Computed values

Mo3Se3I in R-3, no. 148, neutral Se on the I site (Se_I), 28-atom supercell | HISS | average DOS within approximately ±0.4 eV of the Fermi level: 0.383 states/eV per atom
Ag2Sn3GeTe6 in P-1, no. 2 | DFT-LDA | average DOS within approximately ±0.4 eV of the Fermi level: 0.368 states/eV per atom
InAlPSb in P3m1, no. 156, neutral Sb on the In site (Sb_In), 36-atom supercell | r2SCAN meta-GGA | average DOS within approximately ±0.4 eV of the Fermi level: 0.095 states/eV per atom
SrCa2Au in P4/mmm, no. 123, neutral Sr vacancy defect (v_Sr), 32-atom supercell | DFT (PBEsol) | average DOS within approximately ±0.4 eV of the Fermi level: 0.907 states/eV per atom